Pb2Ti4O9F2 [C2/m]
functional: r2SCAN
crystallographic density D_x: 6.18 g/cc
E_compound − E_competing phases: -4 meV atom⁻¹
E_coh: 6.01 eV per atom

K3BiS4 [No. 217]
functional: PBE
crystallographic density D_x: 3.06 g/cc
E_compound − E_competing phases: 115 meV atom⁻¹
E_coh: 2.94 eV per atom

La2TaSbO8 [C2]
functional: PBEsol
crystallographic density D_x: 7.17 g/cc

NH4MnAs3S6 [No. 146]
functional: r2SCAN
crystallographic density D_x: 2.96 g/cc
E_compound − E_competing phases: -18 meV atom⁻¹
E_coh: 3.30 eV per atom

Na2OsSbO6 [No. 14]
functional: r2SCAN
crystallographic density D_x: 6.82 g/cc
E_compound − E_competing phases: 39 meV atom⁻¹
E_coh: 4.56 eV per atom

BaPt [P63/mmc]
functional: r2SCAN+rVV10
crystallographic density D_x: 9.24 g/cc
E_compound − E_competing phases: -31 meV atom⁻¹
E_coh: 5.03 eV per atom
DOS at E_F: 0.24 per eV per atom

Na4SiS4 [No. 114]
functional: r2SCAN
crystallographic density D_x: 2.08 g/cc
E_coh: 3.57 eV per atom

Lu3S3I2Br [No. 59]
functional: PBE
crystallographic density D_x: 4.87 g/cc
E_compound − E_competing phases: -1 meV atom⁻¹
E_coh: 4.69 eV per atom

Bi2Si2O7 [P21/m]
functional: r2SCAN
crystallographic density D_x: 6.34 g/cc
E_compound − E_competing phases: 49 meV atom⁻¹
E_coh: 5.32 eV per atom

GdSF [No. 129]
functional: PBE
crystallographic density D_x: 6.75 g/cc
E_compound − E_competing phases: -19 meV atom⁻¹
E_coh: 5.62 eV per atom
experimental value: density 6.85 g/cm³ (tetragonal PbFCl type, X-ray density)

Li2RhPb [No. 129]
functional: r2SCAN
crystallographic density D_x: 8.08 g/cc
E_compound − E_competing phases: -9 meV atom⁻¹
E_coh: 3.19 eV per atom
DOS at E_F: 0.45 per eV per atom

Cs8Co2Se6I3 [P1]
functional: r2SCAN+rVV10
crystallographic density D_x: 4.42 g/cc
E_compound − E_competing phases: 60 meV atom⁻¹
E_coh: 3.13 eV per atom

Rb2VO3 [No. 63]
functional: r2SCAN+U
crystallographic density D_x: 4.39 g/cc

TiNb3Ru4 [Im-3m]
functional: PBE
crystallographic density D_x: 9.68 g/cc
E_coh: 6.97 eV per atom
DOS at E_F: 1.46 per eV per atom

(NH4)2B4O7·H2O [No. 43]
functional: r2SCAN+rVV10
crystallographic density D_x: 1.89 g/cc
E_compound − E_competing phases: 19 meV atom⁻¹
E_coh: 4.87 eV per atom

CsCdBSe3 [No. 39]
functional: r2SCAN
crystallographic density D_x: 4.28 g/cc
E_compound − E_competing phases: 59 meV atom⁻¹